DFT results

At the HSE06 hybrid DFT level, ZrSnSi6C4Ge4 in Amm2 shows a calculated band gap of 0.00 eV.

At the HSE06 hybrid DFT level, MgAg₂Sr₂O₂Se₂ in I4/mmm, #139 shows a calculated band gap of 1.91 eV.